DFT results

Ti<sub>33.33</sub>O<sub>66.67</sub> glass, Cu interstitial, mean over sites by DFT-HSE06 (remark: this method failed its lab check; a learned potential made the glass) => effective correlation energy U for charge state +2 1.52 eV